Formula & Symmetry & System & Functional & Remark & Result \\
\hline
Ga2AsPSe6Te2 & P1, triclinic & - & r2SCANh+SOC & - & theoretical energy band gap 1.14 eV \\
NbTe & P63/mmc, hexagonal & - & HSE & - & average DOS within approximately ±0.2 eV of the Fermi level 0.566 states/eV per atom; avg. Fermi velocity vF 5.490 10⁵ m/s \\
Ni2CuGa & P4/mmm & +2.25% shear strain between [110] and [001] & HSE & - & average DOS within approximately ±0.2 eV of the Fermi level 0.215 states/eV per atom; E_strained − E_unstrained 1.999 meV atom⁻¹; tangential stress 2.514 GPa \\
Cs2Rb2CdP2 & R-3m, rhombohedral & - & GGA-PBEsol & doubtful & average high-frequency dielectric constant 5.230; lattice thermal conductivity at 300 K, averaged over x, y and z 0.767 W/m-K; lattice contribution to the thermal conductivity normal to the c axis at 300 K 0.818 W/m-K; κL along the c axis at 300 K 0.667 W/m-K; average κL at 300 K (isotopically pure) 0.769 W/m-K; directionally averaged long-wavelength refractive index 2.287 \\
WSSe & R3m, rhombohedral & +1% isotropic strain within the (0001) plane & SevenNet-0+D3(BJ) (machine-learned potential) & - & E_strained − E_unstrained 2.821 meV atom⁻¹; average in-plane stress (tensile positive) 2.401 GPa \\
BeMgSn2P4 & I-42m, tetragonal & - & GGA-PBEsol & - & Debye temperature ΘD from the average sound velocity 369.8 K \\
TaVC & P31m, trigonal & - & GGA-PBEsol & without LO-TO splitting & ω_max(Γ) 708 cm^-1 \\
K2Mg2PAs & P4mm, tetragonal & - & r²SCAN & - & volume 25.8 Å3/atom \\